With DD-r2SCAN + one-dimensional multiphonon theory with HSE06 coupling, we obtain for a Rh-on-Hf substitution in Hf1 O4 Zr1 (#7) (total spin moment of 1 μB in the -2 charge state and 0 μB in the -3 charge state, with a metastable structure in the -2 charge state) (remark: depends on where the coupling is taken; such values missed their lab check badly, and real capture can be far faster) a σ$_{n}$(T = 300 K) for direct multiphonon capture of an electron at a defect of charge -2 of 2.4e-20 cm².
With r2SCAN+rVV10, we obtain for the reaction O-Zr(NEtMe)3* + H → O-Zr(NEtMe)2(NMeCHMe)* + H2 (hydrogen abstraction by a radical; following O-H* + Zr(NEtMe)4 → O-Zr(NEtMe)3* + HNEtMe; the grafted Zr is bonded to one O and one OH of the surface) on α-cristobalite SiO2(101) with 4.9 single silanols per nm² (1.63 nm² cell) (remark: the saddle may be that of another motion; charges from the smooth valence density) a q$_{Bader}$(reacting C) at the TS of 0.41 e.
Calculations on a shorted capacitor of wurtzite AlN (0001) between Pt(111) electrodes (8 cation planes thick, fcc Pt strained to fit the film, abrupt single-domain model, with 1/3 N removed for each outermost cation at its top interface, polarized toward the top interface, planes counted from the interface that the polarization points away from) with r2SCAN+rVV10 (remark: not checked against measurements; an electrode reconstructed) yield an average Bader charge of the cations in cation plane 7 of 2.35 e and an average Bader charge of the cations in cation plane 8 of 2.26 e.
With r2SCAN+rVV10, we obtain for the etch step (*Ge)(*Si)(*SiCl)GeCl + H(g) → (*Ge)(*Si)GeHCl + *SiCl• (H• breaking the Ge-Si dimer bond, from the Ge side) on Cl-terminated Si$_{0.5}$Ge$_{0.5}$(100)-(2×1) with one Cl per dimer atom (at a site with one Ge that starts bonded to Cl at 2.16, Si at 2.41, Si at 2.47 and Ge at 2.44 Å, whose 2.47 Å bond breaks, 1.22 nm² cell) (remark: one random arrangement of the alloy) a change in outward dipole moment per cell from the initial surface to the adsorbed products of 0.06 e Å.
With TASK on r2SCAN geometries, we obtain for InP (space group F-43m) doped with 6.1×10²⁰ cm⁻³ Zr occupying 3.12% of the In sublattice (neutral-dopant supercell, cell held at the pristine r2SCAN+rVV10 lattice, point symmetry -42m at the site, spin-orbit coupling omitted) (remark: the same calculation in HSE06 missed its lab check; another form is close in energy, and other methods may prefer it; other states lie between the host-like edges) a calculated Δ(E$_{C}$ − E$_{V}$) on doping for the host-like band edges of 0.143 eV.
With DD-r2SCAN, we obtain for interstitial Ir in α-Al2O3 (R-3c) (in its lowest form at each charge) (remark: the same atoms are lower as another defect; not checked against measurements) a min eig(P$_{ij}$), elastic dipole tensor, q = +3, E$_{F}$ − E$_{VBM}$ = 0 (positive for expansion) of 16.6 eV, a middle principal elastic dipole moment at charge +3, Fermi level at VBM (sign convention: positive expands the crystal) of 16.6 eV and a P$_{max}$(q = +3, E$_{F}$ = E$_{VBM}$), largest eigenvalue of the elastic dipole tensor (positive = expansion) of 63.6 eV.
With RPBE//rev-vdW-DF2, we obtain for Mo(NH$_{3}$)P(PF$_{3}$)$_{4}$ adsorbed on the Mo/N-terminated (001) surface of β-Mo$_{2}$N (remark: the same calculation in rev-vdW-DF2 missed its lab check) a reaction energy of formation from solid molybdenum and the gases HF, PH$_{3}$, NH$_{3}$ and H$_{2}$ of -7.37 eV.
Calculations on Pt(PF$_{3}$)$_{4}$ (g) + 4 H$_{2}$O$_{2}$ (g) = Pt (s) + 4 POF$_{3}$ (g) + 4 H$_{2}$O (g) with ωB97M-V with measured sublimation enthalpies (remark: this method missed its lab check) yield a reaction enthalpy ΔH at T = 298 K of -14.55 eV.
With r2SCAN, we obtain for a Zn atom (with a share of the trapped electrons; neighbours O at 1.97, 1.97 and 2.03 Å; nearest metal Zn at 2.77 Å; 1.75 Å from the defect) at an O vacancy with one H 2.3 Å away (charge -1; as H on metal; the missing O was bonded to 1 In and 3 Zn; the metals nearest to the vacant site are In at 1.5 Å, Zn at 1.7 Å, Zn at 1.9 Å, Zn at 2.4 Å and Zn at 3.4 Å) in amorphous In-Zn oxide (In:Zn = 1:1) (remark: such values missed their lab check; a learned potential made the glass; it may ionize in a larger cell; metals trap two of the electrons, and in HSE06 such forms are almost never as stable as charge +1) a nuclear quadrupole coupling constant C_Q of ⁶⁷Zn of -14.8 MHz and an EFG asymmetry parameter η of 0.28.
With DD-RSH-CAM, we obtain for Fe on Ti's site in rhombohedral BaTiO3 (R3m) (remark: the carriers may be the host's own; a charge may not be stable; a further charge may be stable; this method missed its lab check) a highest stable charge state of 4 e.
With transition-state theory on HSE06-D3(BJ)//r2SCAN+rVV10, we obtain for the reaction C2H5* + H* → C2H6(g) (recombinative desorption) at two top atoms that face each other across a trough (In-C2H5 and As-H) on otherwise unpassivated InAs(110) surface (periodic surface cell, 1.57 nm²) (remark: r2SCAN+rVV10 missed its lab check on barriers) a base-10 logarithm of the barrier-crossing rate constant in s⁻¹ at 400 °C of 5.9, a base-10 logarithm of the barrier-crossing rate constant in s⁻¹ at 550 °C of 7.1 and a base-10 logarithm of the barrier-crossing rate constant in s⁻¹ at 700 °C of 7.9.
Calculations on the aqueous Si(OH)$_{2}$F-OSi(OH)$_{3}$ + H$_{3}$PO$_{4}$ reaction (Si–O cleavage, SiO$_{2}$ cluster model) (1 extra explicit H2O, etchant concentration 1 mol/L, stepwise via adduct) with ωB97M-V/SMD//B3LYP-D4 (remark: this method missed its lab check) yield an electronic energy of the pre-reaction complex with respect to the separated reactants of -77.1 kJ/mol, a TS1 electronic energy relative to the free reactants (Si-O bond forms) of -49.3 kJ/mol, a ΔE$_{el}$ (separated reactants → INT1 adduct) of -54.8 kJ/mol, an electronic energy ΔE of the second TS (transfer of H) measured from the separated reactants of -17.5 kJ/mol, an electronic energy of the second intermediate (adduct) relative to the isolated reactants of -29.3 kJ/mol and a ΔE$_{el}$ of the Si–O bond-breaking transition state TS3 vs. separated reactants of -22.5 kJ/mol.
With LDA, we obtain for zb-GaN:Be,Hf with Be on 12.5% and Hf on 12.5% of cation sites (0 GPa, Ga$_{36}$Be$_{6}$Hf$_{6}$N$_{48}$ quasirandom supercell, single configuration) (remark: not checked against measurements) a ΔE relative to wurtzite of 2.1 meV per formula unit.
With HSE06, we obtain for a La-on-Hf substitution complexed with a Si-on-Hf substitution in ferroelectric orthorhombic HfO$_{2}$ (charge 0, spin 1/2, about C1 symmetry, nucleus: O with 3 Hf at 2.06 to 2.12 Å, 2.56 Å from the atom with the most spin) (remark: a lower, rearranged state exists; the electron may be partly the host's own) an atomic p spin population ρ$_{p}$ (PAW sphere) of 0.041 electrons.
Calculations on a Zn atom (bonded to 4 O; 3.92 Å from the defect) at an O vacancy (charge 0; the missing O was bonded to 2 Ga and 1 Zn; nearest metals Ga at 1.7 Å, Zn at 1.9 Å, Ga at 2.9 Å, Ga at 3.0 Å and Ga at 3.6 Å) in amorphous Ga-Zn oxide (Ga:Zn = 1:1) with HSE06 on r2SCAN geometries (remark: such values missed their lab check; a learned potential made the glass; includes a lasting rearrangement of the glass) yield a nuclear quadrupole coupling constant C_Q of ⁶⁷Zn of 15.6 MHz.
With PBEsol + harmonic transition-state theory on rescaled r2SCAN geometries and vibrations, we obtain for F hopping between interstitial positions in N1 V2 (#162) (fastest diffusion direction, in the (001) plane, p(HF) = p(H$_{2}$) = 1 bar, assuming a dilute solution and no compound formation) (remark: not checked against measurements; reaching this path from the most stable site may cost more) a log₁₀[Φ/(atoms m⁻¹ s⁻¹)] at 100 °C of -24.8, a log₁₀[Φ/(atoms m⁻¹ s⁻¹)] at 400 °C of -6.2 and a log₁₀[Φ/(atoms m⁻¹ s⁻¹)] at 800 °C of 2.6.
Calculations on near-interface O interstitial in the m-HfO$_{2}$(001)/a-SiO$_{2}$ stack (6.3 Å into the monoclinic HfO2 from interface 1, bonded to 3 Hf + 1 O at charge +2, bonded to 3 Hf at charge -2, Fermi level at the VBM of monoclinic HfO2, against O2 molecules) with r2SCAN (remark: one site in one model; the defect moves or rebonds away from this site; its depth differs with its charge; not checked against measurements) yield a formation energy of the -2 charge state of 4.49 eV.
Calculations on W in place of one Ta atom 3.7 Å below the N-terminated ε-TaN(10-11) surface with r2SCAN+rVV10 on rescaled rev-vdW-DF2 geometries (remark: the same calculation in rev-vdW-DF2 missed its lab check on pure metals) yield a substitution energy of W for Ta relative to bulk W and bulk Ta of 2.39 eV.
Calculations on an ordered alloy formed by replacing 1 out of every 16 Ru atoms with Sn in Ru (#194) (electrically neutral P$\bar{6}$m2 cell of Ru$_{15}$Sn, tensile test along [0001], fully relaxed apart from the imposed strain) with r2SCAN (remark: run without spin, though a magnetic state lies lower at the highest stress) yield a Cauchy stress at 1% tensile strain of 4.72 GPa, a Cauchy stress at 2.5% tensile strain of 11.2 GPa, a Cauchy stress at 5% tensile strain of 20.7 GPa, a Cauchy stress at 7.5% tensile strain of 27.8 GPa, a Cauchy stress at 8.8% tensile strain of 30.1 GPa and a Cauchy stress at 10% tensile strain of 31.1 GPa.
With HSE06, we obtain for a Ga dangling bond back-bonded to three N atoms near the interface of SiO$_{2}$ on the polar faces of GaN (0.7 Å into the GaN from interface 1, the Ga face, (0001), of GaN against SiO2, total charge 0, reaction: among the atoms of Ga-H + HF, a step that breaks Ga-H and F-H and forms Ga-F, Ga-H and H-H) (remark: one path at one site in one model; an end point may not be fully relaxed; the path dips below its end; not checked against measurements) a relative energy of the final state (zero = neutral passivated site alone + HF gas) of -0.38 eV.
Calculations on V_O + H near the interface of a-ZrO$_{2}$ on a-Al$_{2}$O$_{3}$ (0.1 Å deep in a-Al$_{2}$O$_{3}$, measured from interface 1) with TASK (remark: one site in one model; the passivant doesn't stay bonded at the defect; the defect moves or rebonds away from this site; includes a wider rearrangement of the stack; the same calculation in HSE06 missed its lab check) yield a (+3/+1) charge transition level above the a-ZrO$_{2}$ VBM of 3.28 eV.
Calculations on vacancy-mediated migration of Ag in Ru1 Si1 (#221) (substitutional on the Si site, paired with V_Si) with PBEsol on r2SCAN geometries (remark: the same calculation in r2SCAN missed its lab check; may not be converged with the cell's size) yield an activation energy of diffusion at a fixed vacancy concentration of 2.71 eV.
Calculations on Sb interstitial in a-TaB$_{2}$ (inserted into the largest voids, then relaxed, average over sites) with r2SCAN (remark: this method missed its lab check; a learned potential made the glass; other atoms move most in some hops; single hops understate the barrier to diffusion) yield a single-hop diffusion barrier, easiest hop of 2.75 eV and an E$_{sol}$(TS) of the lowest-barrier hop, ref. bulk Sb of 6.65 eV.
With CCSD(T)//ωB97X-D3(BJ), we obtain for the gas-phase dissociative electron attachment e⁻ + Sc(NMe2)2(OH) → Sc(NMe2)2⁻ + OH (remark: not checked against measurements) a thermodynamic energy threshold E$_{thr}$ at 0 K of 4.85 eV.
With PBE0-D3(BJ)/SMD//B3LYP-D4, we obtain for the cleavage of the Ge–Si bond by aqueous F⁻ in the Ge(OH)F$_{2}$-SiH$_{3}$ cluster model of SiGe (3 additional explicit H₂O, etchant at 1 mol L⁻¹, associative reaction path) (remark: this method missed its lab check; ωB97M-V's barriers for Ge and SiGe are far above those from measured etch rates) a ΔG‡ at 25 °C (maximum rise in G from the reactants or any prior minimum) of 150.1 kJ/mol and a log10 of the Eyring rate constant per bond (s⁻¹) at 25 °C and 1 M etchant of -13.5.
Calculations on the reaction Y-O + HBr → Y-Br + H-O of one molecule with one Y-O bond in amorphous-phase Y$_{2}$O$_{3}$ (for one 2.45 Å Y–O linkage taken as typical, its attacked Y having 7 bonds to O and its outgoing O bridging 4 Y at 88°, 91° and 141° to the linkage) with PBE0-D3(BJ) on r2SCAN+rVV10 geometries (remark: a learned potential made the glass; the molecule falls apart with no barrier; the attacked bond doesn't fully break) yield a calculated E$_{g}$ (supercell, Γ, product state) of 5.82 eV.
With HSE06 on r2SCAN geometries, we obtain for an O atom (bonded to 4 In; 3.78 Å from the defect) (the higher in coupling of 2 such) at interstitial H (charge -1; as a hydroxyl; nearest metals In at 2.4 Å, In at 2.7 Å, In at 2.7 Å, In at 2.8 Å and Zn at 2.8 Å) in amorphous In-Zn mixed oxide with a molar In-to-Zn ratio of 2:1 (remark: such values missed their lab check; a learned potential made the glass; the structure isn't a minimum in HSE06; it may ionize in a larger cell; metals trap two of the electrons, and in HSE06 such forms are almost never as stable as charge +1) a C_Q(¹⁷O) of 2.68 MHz.
Calculations on vacancy-compensated Gd-doped Pca2₁ Hf$_{0.75}$Zr$_{0.25}$O$_{2}$, Gd on 6.25% of cation sites and vacancies on 1.56% of O sites (fully relaxed, one Hf$_{23}$Zr$_{7}$Gd$_{2}$O$_{63}$ SQS, uniform switching through the tetragonal P4_2/nmc structure) with HSE06 on r2SCAN+rVV10 geometries (remark: not checked against measurements; the tetragonal structure is distorted) yield a barrier height for polarization switching of 56.1 meV per formula unit.
With r2SCAN, we obtain for an O atom (bonded to 3 Ga; to 2 Ga and 1 Zn without the defect; 3.83 Å from the defect) at an O vacancy holding one H (charge -1; as H on metal; the missing O was bonded to 2 Ga and 1 Zn; nearest metals Ga at 1.4 Å, Ga at 1.8 Å, Zn at 2.8 Å, Ga at 3.2 Å and Ga at 3.3 Å) in amorphous Ga-Zn mixed oxide with a molar Ga-to-Zn ratio of 5:1 (remark: such values missed their lab check; a learned potential made the glass; metals trap two of the electrons; the sign means little, as η is near 1) a C_Q(¹⁷O) of 5.01 MHz and an EFG asymmetry parameter η of 0.91.
With ωB97M-V//ωB97X-D3(BJ), we obtain for the insertion reaction Si(CH$_{3}$)$_{4}$ + SiF$_{2}$ → CH$_{3}$Si(CH$_{3}$)$_{2}$SiF$_{2}$CH$_{3}$ in the gas phase a κ$_{Eckart}$ (highest TS, 100 °C) of 1.1, a κ$_{Eckart}$ (highest TS, 200 °C) of 1.1, a κ$_{Eckart}$ (highest TS, 300 °C) of 1 and a κ$_{Eckart}$ (highest TS, 400 °C) of 1.
Calculations on the Cu/o-Hf$_{0.5}$Zr$_{0.5}$O$_{2}$/Cu stack in short circuit ((001)-oriented Pca2_1 film, (111)-oriented metal) (8 cation layers, ordered cation arrangement, fcc copper pseudomorphic to the film, single ferroelectric domain, abrupt junctions, P relative to centrosymmetric cubic fluorite) with r2SCAN+rVV10 (remark: not checked against measurements) yield a through-thickness electric field in the film (positive along P, negative against it) of 4.9 MV/cm.
Calculations on Ta impurity in W (#223) with RPBE on r2SCAN geometries (remark: the same calculation in r2SCAN missed its lab check on differences between solutes) yield an equilibrium vacancy-mechanism diffusion activation energy Q, measured from its lowest-energy site of 6.40 eV.